Calculated properties

BEEF-vdW predicts that Pb substituting for Al in Nb3Mo3PtAl (R3) (1 in 4) (remark: doubtful: it includes the strain energy of another functional's geometry) has a substitution energy of 2.08 eV.
r2SCAN predicts that an Al dopant on a Ga site (Al_{Ga}) (10-fold site) in BaGa6Zn2 (P4/mmm) (1/24 substitution) has a substitution energy of -0.13 eV.
SevenNet-l3i5 (machine-learned potential) gives an As dopant on a Se site (As_{Se}) (site 3 of 3) in Hf3S7Se3Sn2 (P3m1) (1/9 substitution) (remark: doubtful: it includes the strain energy of another functional's geometry) a substitution energy of 0.94 eV.
PBEsol gives a Sc dopant on a Hf site (Sc_{Hf}) in AlHfPd6 (P4/mmm) (1/4 substitution) a substitution energy of 0.24 eV.
MACE-MPA-0 (machine-learned potential) predicts that a Pt dopant on a Ni site (Pt_{Ni}) in CuNiSrZn (R3m) (1/8 substitution) has a substitution energy of -1.22 eV.
r2SCAN predicts that Cr substituting for Nb in NbPt2 (Immm) (1 in 9) has a substitution energy of 1.41 eV.
r2SCAN gives a Si dopant on a C site (Si_{C}) in 211 MAX phase vanadium aluminum carbide (1/8 substitution) a substitution energy of 4.40 eV.
PBEsol predicts that a Sr dopant on a Ca site (Sr_{Ca}) in CaCuGe2Pt (I-4m2) (1/5 substitution) has a substitution energy of 0.05 eV.
r²SCAN+rVV10 gives a vanadium dopant on a Mo site in sodium hexachloromolybdate(III) (Na3MoCl6) (P-31c) (1/4 substitution) (remark: doubtful: the run may have ended in a false, metastable or unconverged electronic or spin state) a substitution energy of -1.46 eV.
PBEsol+D3 predicts that a Te dopant on a P site (Te_{P}) (4-fold site) in P3RbZn4 (R-3m) (1/12 substitution) (remark: doubtful: it includes the strain energy of another functional's geometry) has a substitution energy of 0.11 eV.
r²SCAN+D3(BJ)-ATM gives a Ga dopant on an Al site (Ga_{Al}) in AlTi7 (Fm-3m) (1/4 substitution) a substitution energy of -0.21 eV.
PBEsol gives a Sn dopant on a Ge site (Sn_{Ge}) in ordered Ge0.125Si0.875 (Pmn21) (1/4 substitution) a substitution energy of 0.47 eV.
HSE06 gives an Ag dopant on a Pt site (Ag_{Pt}) (12-fold site) in GeInPt5 (P4/mmm) (1/20 substitution) a substitution energy of 0.24 eV.
MACE-MPA-0 (machine-learned potential) gives a Si dopant on a Ge site (Si_{Ge}) (site 1 of 3) in Ge2O5Sr (P-1) (1/8 substitution) a substitution energy of -2.96 eV.
PBEsol predicts that Sn substituting for Sb in RaCa2Sb2 (P-3m1) (1 in 12) has a substitution energy of 1.92 eV.
PBEsol predicts that Ti substituting for Ga in wurtzite GaP (P63mc) (1 in 18) has a substitution energy of 0.60 eV.